Formula & Symmetry & Theory & Calculated VBM–CBM gap [eV] \\
\hline
SrCa2PbO & P4/mmm & PW91 & 0.00 \\